t-ZrO2 (101) slab in vacuum (P42/nmc, 6 cation layers), indexed on a 3.6 × 3.6 × 5.2 Å cell, with 2 H2O taken up on each face, doped with 2 Y for Zr and 1 O vacancy per 45 Å² cell, dopants in the second cation layer by PBEsol on r²SCAN+rVV10 geometries (remark: the same calculation in r2SCAN+rVV10 missed its lab check; includes a lasting rearrangement of the host) => dopant segregation energy E_seg referenced to the film's middle layers (negative when segregation is favoured) -0.287 eV per Y